Calculated properties

Within DFT-PBE, ordered In₀.₈Ga₀.₂P [R3m] is found to have a cell volume per atom of 25.3 Å3/atom.

Within DFT-PBE, Sn5Ge7 [P3] is found to have a heat of formation of 0.07 eV per atom.